First-principles data

rutile GeO2 in P42/mnm, Cd on Ge's site, charge -1, spin 1/2, about D2h symmetry, nucleus: Ge with 6 O at 1.85 to 1.91 Å, 3.45 Å from the atom with the most spin, mean of 4 alike by r2SCAN on HSE06 geometries => CQ(⁷³Ge) 11.0 MHz, spin density integrated over the atom's Voronoi cell -0.001 electrons
α-quartz SiO2 in P3221, Ge on Si's site next to Mg on Si's site, charge -1, spin 1/2, about C1 symmetry, nucleus: Ge with 4 O at 1.73 to 1.74 Å, part of the defect, 1.74 Å from the atom with the most spin by HSE06 (remark: HSE06, which gave the structure, may spread the hole too far) => CQ(⁷³Ge) 21.0 MHz, EFG asymmetry (Vxx − Vyy)/Vzz 0.28, spin density integrated over the atom's Voronoi cell -0.005 electrons, integrated s spin density inside the atomic PAW sphere -0.005 electrons, site-projected net spin of p character (PAW sphere) -0.008 electrons, atomic d spin population ρd (PAW sphere) 0.006 electrons
AlN (aluminum nitride), germanium incorporated on the aluminum sublattice complexed with germanium incorporated on the aluminum sublattice, charge +1, spin 1/2, about Cs symmetry, nucleus: Ge with 4 N at 1.82 to 1.89 Å, part of the defect, 3.22 Å from the atom with the most spin by r2SCAN on HSE06 geometries (remark: this charge is never the stable one) => CQ(⁷³Ge) -8.77 MHz, spin density integrated over the atom's Voronoi cell 0.018 electrons